First-principles data

When the (10-10) face of NiAs-type CuSn (slab thickness = 7.1 Å) is calculated with PBEsol, the surface energy is 1.00 J/m2.

We ran PBEsol on the (0001) face of Ga3Pt2 (P-3m1) (slab thickness = 21.0 Å) and found that its surface energy is 1.24 J/m2.